DFT results

- bare cubic TaN(100), distorted, surface Ta atom (bonded to H and 5 N; 0.7 Å below the adsorbate-free surface's top heavy atom; one of 2 alike) beside intact adsorbed SiH2(NHtBu)2, coverage 0.65 per nm²: r²SCAN+rVV10 (remark: the thin slab distorts; the surface is metastable, as it has a lower form) bond distance R(Ta–H) 2.01 Å, shortest Ta–N bond length 2.17 Å, d_max(Ta–N) 2.38 Å